Task: estimate the LAK on r2SCAN geometries result for an O atom (bonded to 1 In and 2 Ga; 2.90 Å from the defect) at interstitial H (charge -1; as H on metal; nearest metals Ga at 1.6 Å, Zn at 2.3 Å, Zn at 2.5 Å, In at 3.1 Å and Ga at 3.1 Å) in InGaZnO4 (amorphous, quench rate = 270 K/ps) (remark: such values missed their lab check; a learned potential made the glass; usually not the lowest form at this charge).
Answer: C_Q(¹⁷O) 4.34 MHz